At the DFT-PBEsol level, Si3CO8 (P1) shows a formation energy of -2.32 eV/atom.